With r²SCAN, we obtain for P solute at the Σ7(321)[-111] STGB of fcc Cu (one solute atom per 0.96 nm²) (remark: only its sign was checked against measurements) an effect of solute on work of separation, per solute atom, Rice-Wang (positive = cohesion-enhancing, negative = embrittling), ground-state solute site on either fracture surface of -0.62 eV and a W_sep(segregated) − W_sep(clean), solute at the lowest-energy site on either fracture surface of -0.10 J/m².

Calculations on Ti substituting for Co at the coincidence interface of Si-terminated CoSi2(111) with Ti(0001) (one solute atom per 0.86 nm², matched at 7:12 surface cells, rotated by 10.9°, Ti strained by -2.2% and -2.2%) with RPBE (remark: the same calculation in r2SCAN missed its lab check; an idealized interface, with no sites tried inside the Ti; the partner has distorted; the interface was relaxed in a higher electronic state; the conductor would break within itself first) yield a Rice-Wang strengthening energy per solute atom (positive = strengthening, negative = embrittling), solute remaining on the CoSi2 surface of -0.23 eV.

Calculations on As substituting for Si at the coincidence interface of Pnma NiSi(010) with Ta-terminated WC-type TaN(0001) (one solute atom per 1.42 nm², matched at 5:19 surface cells, rotated by 7.4°, TaN strained by 3.5% and -3%) with r²SCAN (remark: this method missed its lab check; an idealized interface, with no sites tried inside the TaN; the host has moments that may be an artifact; the conductor would break within itself first) yield a Rice-Wang strengthening energy per solute atom (positive = strengthening, negative = embrittling), solute remaining on the NiSi surface of -1.14 eV and a segregation-induced change in W_sep per unit area (solute staying on the NiSi fracture surface) of -0.13 J/m².

With GGA-PBEsol, we obtain for Ru at the coincidence interface of Ir(111) with N-terminated WC-type TaN(0001) (one solute atom per 1.02 nm², matched at 16:13 surface cells, rotated by 13.9°, TaN strained by 2.7% and 2.7%) (remark: the same calculation in r2SCAN missed its lab check; an idealized interface, with no sites tried inside the TaN; the fracture surfaces are metastable) a Rice-Wang strengthening energy per solute atom (positive = strengthening, negative = embrittling), solute remaining on the TaN surface of 1.20 eV.

Calculations on Si substituting for Hf at the (110) twin boundary in monoclinic HfO2 (charge 0, one solute atom per 1.15 nm²) with DD-PBE0 (remark: not checked against measurements; the cut leaves faces that lie above the crystal's plain ones) yield an effect of solute on work of separation, per solute atom, Rice-Wang (positive = cohesion-enhancing, negative = embrittling), ground-state solute site on either fracture surface of -0.97 eV.

With GGA-PBEsol, we obtain for Pb at the coincidence interface of Cu(111) with β-Si3N4(0001) (one solute atom per 0.50 nm², matched at 9:1 surface cells, rotated by 0°, Si3N4 strained by -0.3% and -0.3%) (remark: the same calculation in r2SCAN missed its lab check; an idealized interface, with no sites tried inside the Si3N4; the conductor would break within itself first; the fracture surfaces are metastable) a solute-induced change in the work of separation per solute atom in the Rice-Wang model, solute on the Cu side after fracture (negative = embrittling) of -1.72 eV.

Calculations on calcium at the coincidence interface joining Cu(111) to bcc Ta(110) (one solute atom per 0.78 nm², matched at 14:10 surface cells, rotated by 10.2°, Ta strained by 3.1% and -2.7%) with GGA-PBEsol (remark: the same calculation in r2SCAN missed its lab check; an idealized interface, with no sites tried inside the Ta; the conductor would break within itself first) yield a solute-induced change in the work of separation per solute atom in the Rice-Wang model, solute on the Cu side after fracture (negative = embrittling) of -1.91 eV.

Calculations on Sn at the Mo/β-Si3N4 coincidence phase boundary, (110) plane of Mo against (0001) plane of β-Si3N4 (one solute atom per 1.05 nm², matched at 15:2 surface cells, rotated by 19.5°, Si3N4 strained by 3.6% and 1.5%) with GGA-PBEsol (remark: the same calculation in r2SCAN missed its lab check; an idealized interface, with no sites tried inside the Si3N4; the fracture surfaces are metastable; the parted face has a broken bond, near which the guest sits; includes a transfer of charge that parted faces wouldn't have) yield a Rice-Wang strengthening energy per solute atom (positive = strengthening, negative = embrittling), solute remaining on the Si3N4 surface of -1.56 eV.

Calculations on N segregated to the coincidence interface between Cu(111) and Al-terminated wurtzite AlN(0001) (one solute atom per 0.72 nm², matched at 13:9 surface cells, rotated by 13.9°, AlN strained by -2.2% and -2.2%) with r²SCAN (remark: this method missed its lab check; an idealized interface, with no sites tried inside the AlN; the conductor would break within itself first) yield a solute-induced change in the work of separation per solute atom in the Rice-Wang model, solute on the Cu side after fracture (negative = embrittling) of 1.16 eV and a Δ(2γ_int), solute on the Cu fracture surface of 0.26 J/m².

Calculations on substitutional Mn_Si at the coincidence-site interface of C54-structure TiSi2(001) with the (0001) surface of Ru (one solute atom per 0.79 nm², matched at 1:3 surface cells, rotated by 29.9°, Ru strained by 2% and 1.4%, with a the shortest axis and c the longest) with GGA-PBEsol (remark: the same calculation in r2SCAN missed its lab check; an idealized interface, with no sites tried inside the Ru; the conductor would break within itself first) yield a solute-induced change in the work of separation per solute atom in the Rice-Wang model, solute on the Ru side after fracture (negative = embrittling) of 0.70 eV.

Calculations on interstitial H in the coincidence interface of θ-CuAl2(001), terminated by Al, with WC-type TaN(0001), terminated by N (one solute atom per 1.08 nm², matched at 3:15 surface cells, rotated by 15°, TaN strained by 0.1% and -3.7%) with GGA-PBEsol (remark: the same calculation in r2SCAN missed its lab check; an idealized interface, with no sites tried inside the TaN; the fracture surfaces are metastable; the conductor would break within itself first) yield a Rice-Wang strengthening energy per solute atom (positive = strengthening, negative = embrittling), solute remaining on the CuAl2 surface of -0.09 eV.

With GGA-PBEsol, we obtain for Cu substituted for Ni at the Σ3 (111)[1-10] STGB in cubic fluorite-type NiSi2 (one solute atom per 0.88 nm²) (remark: not checked against measurements) an effect of solute on work of separation, per solute atom, Rice-Wang (positive = cohesion-enhancing, negative = embrittling), ground-state solute site on either fracture surface of 0.32 eV.

Calculations on Mn substituting for Si at the Σ3 (112)[1-10] symmetric tilt grain boundary in fluorite CoSi2 (one solute atom per 1.04 nm²) with GGA-PBEsol (remark: not checked against measurements; the fracture surfaces are metastable) yield an effect of solute on work of separation, per solute atom, Rice-Wang (positive = cohesion-enhancing, negative = embrittling), ground-state solute site on either fracture surface of -0.90 eV.

With GGA-PBEsol, we obtain for Sn at the (21-31) twin boundary in hcp Ru (one solute atom per 0.93 nm²) (remark: only its sign in r2SCAN was checked against measurements) an effect of solute on work of separation, per solute atom, Rice-Wang (positive = cohesion-enhancing, negative = embrittling), ground-state solute site on either fracture surface of -2.01 eV.

Calculations on B substituting for Si at the coincidence interface of C54 TiSi2(001) with N-terminated TiN(111) (one solute atom per 1.38 nm², matched at 7:19 surface cells, rotated by 4.2°, TiN strained by -3.1% and -3.6%, with a the shortest axis and c the longest) with RPBE (remark: the same calculation in r2SCAN missed its lab check; an idealized interface, with no sites tried inside the TiN; may depend strongly on the coverage; the host has moments that may be an artifact; the conductor would break within itself first; the fracture surfaces are metastable) yield a Rice-Wang strengthening energy per solute atom (positive = strengthening, negative = embrittling), solute remaining on the TiSi2 surface of -0.02 eV.

Calculations on Ru at the fcc Rh Σ9 (114)[1-10] symmetric tilt GB (one solute atom per 1.23 nm²) with RPBE (remark: only its sign in r2SCAN was checked against measurements; the fracture surfaces are metastable) yield an effect of solute on work of separation, per solute atom, Rice-Wang (positive = cohesion-enhancing, negative = embrittling), ground-state solute site on either fracture surface of -0.06 eV.

Calculations on indium at the Mo(110)//bcc Ta(110) coincidence interphase boundary (one solute atom per 0.63 nm², matched at 9:8 surface cells, rotated by 19.5°, Ta strained by 1.1% and 1.1%) with RPBE (remark: the same calculation in r2SCAN missed its lab check; an idealized interface, with no sites tried inside the Ta; an atom of the conductor has entered the other material) yield a solute-induced change in the work of separation per solute atom in the Rice-Wang model, solute on the Mo side after fracture (negative = embrittling) of -2.78 eV.

With r²SCAN, we obtain for S substituting for Co at the coincidence interface of B20 CoSi(001) with bcc Ta(110) (one solute atom per 1.15 nm², matched at 6:15 surface cells, rotated by 1°, Ta strained by 2.7% and -3.2%) (remark: this method missed its lab check; an idealized interface, with no sites tried inside the Ta; r2SCAN probably overstates its magnetism; a lower, rearranged form isn't counted; the host has moments that may be an artifact; the interface was relaxed in a higher electronic state; a lower, rearranged form on a fracture surface isn't counted; the conductor would break within itself first) a Rice-Wang strengthening energy per solute atom (positive = strengthening, negative = embrittling), solute remaining on the CoSi surface of -0.84 eV and a segregation-induced change in W_sep per unit area (solute staying on the CoSi fracture surface) of -0.12 J/m².

Calculations on Ar at the Σ5 (001) twist grain boundary in bcc Mo (one solute atom per 0.99 nm²) with r²SCAN (remark: only its sign was checked against measurements) yield a Rice-Wang ΔW_sep per solute, no solute migration to a better surface site after cleavage (< 0 embrittling) of -6.35 eV and a change in work of separation per unit area (solute left in its as-cleaved position) of -1.02 J/m².

Calculations on Bi at the coincidence heterointerface of Cu(111) on Si-terminated 3C-SiC(111) (one solute atom per 0.72 nm², matched at 13:9 surface cells, rotated by 13.9°, SiC strained by -1.4% and -1.4%) with RPBE (remark: the same calculation in r2SCAN missed its lab check; an idealized interface, with no sites tried inside the SiC; the conductor would break within itself first) yield a solute-induced change in the work of separation per solute atom in the Rice-Wang model, solute on the Cu side after fracture (negative = embrittling) of -1.60 eV.

Calculations on interstitial N at the coincidence interface of tetragonal MoSi2(110) with N-terminated WC-type TaN(0001) (one solute atom per 0.71 nm², matched at 4:9 surface cells, rotated by 0.1°, TaN strained by 2.8% and 2.5%) with r²SCAN (remark: this method missed its lab check; an idealized interface, with no sites tried inside the TaN; the fracture surfaces are metastable; the host has moments that may be an artifact) yield a Rice-Wang strengthening energy per solute atom (positive = strengthening, negative = embrittling), solute remaining on the MoSi2 surface of -1.44 eV and a segregation-induced change in W_sep per unit area (solute staying on the MoSi2 fracture surface) of -0.33 J/m².

With RPBE, we obtain for Ti impurity at the Σ9 (221)[1-10] symmetric tilt grain boundary in body-centered cubic W (one solute atom per 0.90 nm²) (remark: only its sign in r2SCAN was checked against measurements) an effect of solute on work of separation, per solute atom, Rice-Wang (positive = cohesion-enhancing, negative = embrittling), ground-state solute site on either fracture surface of -0.50 eV.

Calculations on W at the Cu(111)/TaN(0001) coincidence interface with Ta-terminated WC-type TaN (one solute atom per 0.66 nm², matched at 4:3 surface cells, rotated by 30°, TaN strained by -0.6% and -0.6%) with r²SCAN (remark: this method missed its lab check; an idealized interface, with no sites tried inside the TaN; the host has moments that may be an artifact; the conductor would break within itself first) yield a solute-induced change in the work of separation per solute atom in the Rice-Wang model, solute on the Cu side after fracture (negative = embrittling) of 1.13 eV and a Δ(2γ_int), solute on the Cu fracture surface of 0.27 J/m².

With GGA-PBEsol, we obtain for Ru in place of Co at the B20 CoSi(001) ∥ O-terminated α-quartz SiO2(0001) coincidence interface (one solute atom per 1.54 nm², matched at 8:7 surface cells, rotated by 0°, SiO2 strained by 2.9% and 1.8%) (remark: the same calculation in r2SCAN missed its lab check; an idealized interface, with no sites tried inside the SiO2; the partner has distorted; the host has moments that may be an artifact; the interface was relaxed in a higher electronic state; the conductor would break within itself first; the fracture surfaces are metastable; the bare oxygen-rich face may have a lower form) a Rice-Wang strengthening energy per solute atom (positive = strengthening, negative = embrittling), solute remaining on the CoSi surface of -0.16 eV.

With GGA-PBEsol, we obtain for interstitial B at the metastable form of the coincidence interface of RuAl(110) with O-terminated α-quartz SiO2(0001) (one solute atom per 1.26 nm², matched at 10:6 surface cells, rotated by 0°, SiO2 strained by 1.1% and -1%) (remark: the same calculation in r2SCAN missed its lab check; an idealized interface, with no sites tried inside the SiO2; the partner has distorted; the clean interface may be only metastable; it's nearly two separate defects in one place; may depend strongly on the coverage; the interface was relaxed in a higher electronic state; the conductor would break within itself first; the fracture surfaces are metastable; the bare oxygen-rich face may have a lower form) a Rice-Wang strengthening energy per solute atom (positive = strengthening, negative = embrittling), solute remaining on the RuAl surface of 0.16 eV.

Calculations on interstitial B at the (011) twin boundary in MnP-type NiSi (one solute atom per 0.66 nm²) with r²SCAN (remark: not checked against measurements) yield an effect of solute on work of separation, per solute atom, Rice-Wang (positive = cohesion-enhancing, negative = embrittling), ground-state solute site on either fracture surface of -1.19 eV, a W_sep(segregated) − W_sep(clean), solute at the lowest-energy site on either fracture surface of -0.29 J/m² and a FS segregation energy of the solute from an interstitial site in bulk NiSi, minimum-energy site on either fracture surface (negative = bound) of -1.69 eV.

With GGA-PBEsol, we obtain for interstitial O at the coincidence interface of Si-terminated CoSi2(111) with N-terminated WC-type TaN(0001) (one solute atom per 0.86 nm², matched at 7:12 surface cells, rotated by 10.9°, TaN strained by -2.2% and -2.2%) (remark: the same calculation in r2SCAN missed its lab check; an idealized interface, with no sites tried inside the TaN; a lower structure may exist; the clean interface may be only metastable; the fracture surfaces are metastable; a lower, rearranged form isn't counted; the conductor would break within itself first) a Rice-Wang strengthening energy per solute atom (positive = strengthening, negative = embrittling), solute remaining on the TaN surface of -0.38 eV.

Calculations on Mg at the coincidence interface of Mo(110) with N-terminated WC-type TaN(0001) (one solute atom per 1.05 nm², matched at 15:14 surface cells, rotated by 0.4°, TaN strained by 1.4% and -0.7%) with RPBE (remark: the same calculation in r2SCAN missed its lab check; an idealized interface, with no sites tried inside the TaN; the fracture surfaces are metastable) yield a Rice-Wang strengthening energy per solute atom (positive = strengthening, negative = embrittling), solute remaining on the TaN surface of -1.61 eV.

Calculations on Sn at the coincidence interface of Cu(001) with TiN(001) (one solute atom per 0.83 nm², matched at 13:9 surface cells, rotated by 33.7°, TiN strained by 1.5% and 1.5%) with GGA-PBEsol (remark: the same calculation in r2SCAN missed its lab check; an idealized interface, with no sites tried inside the TiN) yield a solute-induced change in the work of separation per solute atom in the Rice-Wang model, solute on the Cu side after fracture (negative = embrittling) of -0.77 eV.

Calculations on Ti on the Rh site at the coincidence interface between RhAl(110) and O-terminated α-quartz SiO2(0001) (one solute atom per 1.25 nm², matched at 10:6 surface cells, rotated by 0°, SiO2 strained by 0.9% and -1.1%) with GGA-PBEsol (remark: the same calculation in r2SCAN missed its lab check; an idealized interface, with no sites tried inside the SiO2; the partner has distorted; the conductor would break within itself first; the fracture surfaces are metastable; the bare oxygen-rich face may have a lower form) yield a Rice-Wang strengthening energy per solute atom (positive = strengthening, negative = embrittling), solute remaining on the RhAl surface of 1.09 eV.

Calculations on Si substituting for Ni at the coincidence interface of NiAl(110) with Ta-terminated WC-type TaN(0001) (one solute atom per 1.51 nm², matched at 13:20 surface cells, rotated by 16.1°, TaN strained by 1.5% and -0.6%) with RPBE (remark: the same calculation in r2SCAN missed its lab check; an idealized interface, with no sites tried inside the TaN; the conductor would break within itself first) yield a Rice-Wang strengthening energy per solute atom (positive = strengthening, negative = embrittling), solute remaining on the TaN surface of -0.37 eV.

With RPBE, we obtain for Pd at the coincidence boundary between Ru (0001) and trigonal α-quartz SiO2 (0001) terminated by O (one solute atom per 0.82 nm², matched at 13:4 surface cells, rotated by 13.9°, SiO2 strained by -0.9% and -0.9%) (remark: the same calculation in r2SCAN missed its lab check; an idealized interface, with no sites tried inside the SiO2; the fracture surfaces are metastable; the bare oxygen-rich face may have a lower form) a solute-induced change in the work of separation per solute atom in the Rice-Wang model, solute on the Ru side after fracture (negative = embrittling) of -0.18 eV.